Calculated properties

Ru(C₂H₄)Cl₃ adsorbed on the Ru (0001) facet; rev-vdW-DF2 (remark: some starts fell apart, so it may be short-lived); longest ruthenium-chlorine bond length in the adsorbate: 2.63 Å
Ru_2/m-HfO₂(1̄11) (clean surface), lowest-energy 2D structure, lying flat; r²SCAN+rVV10; d_min(Ru-Ru) in the cluster: 2.37 Å; min. distance to a surface oxygen atom: 2.01 Å; net Bader charge of the cluster: 0.19 e; μ_spin(cluster), Hirshfeld: 2.0 Bohr magnetons; E_adh (vs. isolated cluster at its as-adsorbed geometry, positive if bound): 4.13 eV
1H-MoS₂ monolayer, free-standing, with one top-side S point vacancy and one Sb atom; RPBE on r²SCAN+rVV10 geometries (remark: not checked against measurements); out-of-plane diffusion barrier across the sheet from the top side, from the landing site: 7.53 eV; crossing barrier from the lower face to the upper face, with the landed adatom as initial state: 5.14 eV
bare copper(111), reaction HfCp(NMe2)3 → C11H22HfN3* + H* (by C-H scission; HfCp(NMe2)3 = (cyclopentadienyl)tris(dimethylamido)hafnium) at a full inhibitor layer of aniline (bound by aniline → C6H6N* + ½ H2; 5.4 per nm²), less one molecule per cell,, simulation cell cross-section 1.48 nm²; r²SCAN+rVV10 (remark: an unconfirmed saddle); Bader partial charge on the reacting Cu atom in the transition-state structure: -0.02 e; Bader partial charge on the reacting C atom in the transition-state structure: 0.55 e; Bader partial charge on the reacting H atom in the transition-state structure: -0.20 e
gaseous InCl2(NiPr2), name: dichloro(diisopropylamido)indium; ωB97X-D3(BJ); energy of zero-point vibrations: 5.391 eV
diamond cubic Si (Fd3̄m, No. 227), interstitial tantalum (Taᵢ), charge 0, spin 1/2, about C3v symmetry, nucleus: Si with 4 Si at 2.35 to 2.36 Å, 6.09 Å from the atom with the most spin, mean of 6 alike; HSE (remark: sensitive to the k-mesh; the isotropic part lacks core polarization); ²⁹Si A-tensor principal component of least magnitude: -7.03 MHz; ²⁹Si hyperfine parameter A2 (principal values ordered by magnitude): -7.18 MHz; ²⁹Si HF tensor principal value Aii (largest in magnitude): -8.65 MHz
gaseous CrF5, name: chromium pentafluoride; ωB97M-V//ωB97X-D3(BJ); Cr 3d character of the excess-electron orbital in the relaxed anion: 60 %; F 2p character of the excess-electron orbital in the relaxed anion: 32 %; fraction of the excess-electron orbital not spanned by the occupied free-atom shells at the anion equilibrium geometry: 7 %; rms radius of the added electron's orbital at the anion equilibrium geometry: 1.2 Å
OH on O-precovered Rh(111) (11.9 O/nm²), cell cross-section 1.01 nm^2; rev-vdW-DF2 (remark: this method missed its lab check on clean surfaces); formation energy w.r.t. H₂O(g) + H₂(g): 0.80 eV; ΔE_ads relative to the clean surface (positive = weaker adsorption): 0.82 eV
bare TiN(100), O atom (bonded to H and C, and to Ti of the surface; donating an H bond to N) of intact adsorbed BuOH, coverage 0.86 per nm²; PBEsol ΔSCF on r²SCAN+rVV10 geometries (remark: not checked against measurements; the hole is probably overscreened in this small cell); core-level O 1s binding-energy shift (relative to O bonded to H and C in gaseous BuOH, after adding the adsorbate-free surface's work function): -1.64 eV
AlN(101̄0) with each surface Al terminated by one F and each surface N by one H, etch step *Al + *NH + HCl(g) + H2O(g) → *Al-Cl + *NH-H + H2O(g) (HCl splitting its H-Cl bond over Al and NH, with H2O as the proton's relay), supercell cross-section 0.93 nm²; HSE06-D3(BJ)//r²SCAN+rVV10 (remark: not checked against measurements); activation barrier relative to the adsorbed reactants: 2.23 eV; transition state energy ETS referenced to the free reactants: 1.16 eV; reverse activation barrier with respect to the adsorbed final state: 0.20 eV
two-atom system of uncharged La and Ir in free space, state: lowest found, energy reference: free atoms; scalar-relativistic r²SCAN (remark: not checked against measurements; r2SCAN's free La atom has a configuration that isn't the lowest in ωB97M-V; lacks spin-orbit coupling, which matters here); interatomic potential energy U(r) at r = 1.1 Å: 194.2 eV; interatomic potential energy U(r) at r = 1.2 Å: 117.5 eV; interatomic potential energy U(r) at r = 1.3 Å: 70.04 eV; interatomic potential energy U(r) at r = 1.4 Å: 40.26 eV; interatomic potential energy U(r) at r = 1.5 Å: 21.45 eV; interatomic potential energy U(r) at r = 1.6 Å: 9.566 eV
O vacancy with added H near the amorphous Al₂O₃/amorphous SiO₂ interface, distance from interface 1 into the amorphous Al₂O₃: 1.2 Å; HSE (remark: one site in one model; a nearby site is lower; a lower state of another sort isn't counted; includes a wider rearrangement of the stack; a lower structure may be missing; the passivant doesn't stay bonded at the defect; its depth differs with its charge; not checked against measurements); H binding energy at fixed charge state q = +2 (free-atom reference, positive = bound): 0.61 eV
monoclinic Ga1 In1 O4 Zn1 (P2/m, No. 10), aluminum–fluorine defect pair (Al_Ga–Fᵢ), Ga and Zn ordered in rows, charge +2, spin 3/2, about C1 symmetry, nucleus: In with 6 O at 2.13 to 2.27 Å, 3.31 Å from the atom with the most spin; DD-PBE0 on HSE06 geometries; integrated spin magnetization in the atom's Voronoi volume: -0.002 electrons
Ge(111)-H surface, reaction SiHCl3(g) + H* → SiHCl2* + HCl(g) (exchange with a surface group; the two bonds swap partners) at a surface Ge atom, periodic surface cell, 1.25 nm²; r²SCAN+rVV10; TS distance between the Si and Ge atoms that become bonded: 2.71 Å; TS distance between the Cl and H atoms that become bonded: 1.81 Å; TS bond length of the Si–Cl bond that is cleaved: 2.73 Å; TS bond length of the Ge–H bond that is cleaved: 1.84 Å; minimum possible magnitude of the imaginary frequency at the saddle point: 579 cm^-1
calcium- and hafnium-codoped wurtzite GaN, with 16.7% and 16.7% of cation sites occupied, respectively, (0001) film, εxx = εyy = +2%, single SQS cell (Ga₃₂Ca₈Hf₈N₄₈), single ferroelectric domain; LDA (remark: the same calculation in r2SCAN+rVV10 missed its lab check); clamped-film piezoelectric coefficient d33,f along the film normal: 11.06 pm/V
fluorine on the oxygen sublattice at the 180-degree (112̄0) domain wall in R3c-phase LiNbO₃, Y-type wall, q = +1, defect at (0.875, 0.25, 0.625) in the rhombohedral cell of the paraelectric parent, 82 Å² of wall per defect; HSE06 on r²SCAN+rVV10 geometries (remark: not checked against measurements); barrier to domain-wall motion in the defect-free reference, same wall area: 0.219 eV
gas-phase reaction AlMe(OMe)2 → AlMe(OMe) + OMe; a collision-limit estimate on ωB97M(2)//PBE0-D3(BJ) (remark: not checked against measurements); upper-limit estimate of log10(k∞ / s⁻¹) at T = 200 °C: -34.4; upper-limit estimate of log10(k∞ / s⁻¹) at T = 300 °C: -25.1; upper-limit estimate of log10(k∞ / s⁻¹) at T = 400 °C: -18.6
cleavage of hydrogen from surface-bound SiHI₃, with SiI₃ and H both staying adsorbed, on tetragonal WSi₂(112) terminated by silicon; harmonic transition-state theory on r²SCAN+rVV10//rev-vdW-DF2 (remark: the same calculation in rev-vdW-DF2 missed its lab check on barriers; further bonds break past the saddle); log10 of the reverse rate constant in s⁻¹ at 300 °C, per site at unit coverages: -2.5; log10 of the reaction probability per gas-surface collision at 300 °C: -0.1
H-covered 4H-SiC(000-1), reaction SiHCl(g) + H* → SiH2Cl* (insertion in a surface bond) at a surface C atom, 0.98 nm² cell; transition-state theory on HSE06-D3(BJ)//r²SCAN+rVV10 (remark: not checked against measurements); log10 of the reaction rate per free site in s⁻¹ from the gas at 1 Torr and 1100 °C: 0.3; log10 of the reaction rate per free site in s⁻¹ from the gas at 1 Torr and 1350 °C: 0.7; log10 of the reaction rate per free site in s⁻¹ from the gas at 1 Torr and 1600 °C: 1.0; log10(k/s⁻¹) from the adsorbed state at 1100 °C: 8.5; log10(k/s⁻¹) from the adsorbed state at 1350 °C: 9.0; log10(k/s⁻¹) from the adsorbed state at 1600 °C: 9.4
model SiOCH: methylated a-SiO₂, 2.8 Si-CH₃ nm⁻², 1.4 OH nm⁻², reaction O-H* + Ta(NtBu)(NMe2)3 → O-Ta(NtBu)(NMe2)2* + HNMe2 (Ta(NtBu)(NMe2)3 = (tert-butylimido)tris(dimethylamido)tantalum) at a full inhibitor layer of (dimethylamino)trimethylsilane (bound by SiMe3(NMe2) + H* → SiC3H9* + C2H7N; 0.7 per nm²), surface cell area 1.45 nm², p = 10 Pa; transition-state theory on r²SCAN+rVV10 (remark: not checked against measurements; one patch of a glass that a learned potential made; the slab may have a lower form; with estimated vibrations); log10 of the site-normalized net reaction rate in s⁻¹ at 150 °C, with competing channels neglected: -0.1; log10 of the site-normalized net reaction rate in s⁻¹ at 250 °C, with competing channels neglected: -0.7; log10 of the site-normalized net reaction rate in s⁻¹ at 350 °C, with competing channels neglected: -1.1
GeH4 adsorbed on Mo(110), with half a layer of O in threefold hollows (2×1), coverage 0.89 per nm², intact; rev-vdW-DF2 (remark: at best metastable, as a reacted form is lower in r2SCAN+rVV10); shortest adsorbate–surface H–Mo distance: 1.99 Å
gas-phase electron-impact dissociative ionization RuCl₂(CO)₃ + e⁻ → Cl⁺ + RuCl(CO)₃ + 2e⁻; PBE0-D3(BJ)//ωB97X-D3(BJ) (remark: not checked against measurements); thermochemical threshold at 0 K: 15.95 eV
amorphous In-Ga-Zn-O (In:Ga:Zn = 1:2:1), O atom (bonded to 4 In at 2.11 to 2.50 Å), quenched structure 4, no defects; r²SCAN with semicore states (remark: such values missed their lab check; a learned potential made the glass); ¹⁷O quadrupolar coupling constant C_Q: 2.25 MHz
Cu₂O(100) with 5.6 bridging OH/nm² (model of native copper oxide), reaction O-H* + HfCl4 → O-HfCl3* + HCl at a full inhibitor layer of 3-hexyne (bound by hexyne + H* → C6H11*; 2.8 per nm²), less one molecule per cell,, surface cell area 1.43 nm², p = 10 Pa; transition-state theory on optB88-vdW//r²SCAN+rVV10 (remark: not checked against measurements; an unconfirmed saddle; other bonds change too; with estimated vibrations); log10 of the site-normalized net reaction rate in s⁻¹ at 150 °C, with competing channels neglected: 4.2; log10 of the site-normalized net reaction rate in s⁻¹ at 250 °C, with competing channels neglected: 4.1; log10 of the site-normalized net reaction rate in s⁻¹ at 350 °C, with competing channels neglected: 4.1